Calculated properties

A surface O atom (bonded to H and Si, and to Ru of the adsorbate; level with the adsorbate-free surface's top heavy atom) beside the adsorbed product of the step O-H* + Ru(EtCp)(dmpd) → O-Ru(EtCp)* + Hdmpd (dmpd = 2,4-dimethylpentadienyl) on hydroxylated α-cristobalite SiO₂(101) (single silanols, 4.9 OH/nm²) (coverage 0.61 × 10¹⁴ cm⁻²) was studied in PBEsol ΔSCF on r²SCAN+rVV10 geometries (remark: its lab check passed, but had no case like this; the product may have lower forms), where its E_B(O 1s) (adsorbate-free surface E_vac = 0, calibrated to one experimental line) equals 539.14 eV and its O 1s core-level shift with respect to the substrate line equals 1.20 eV.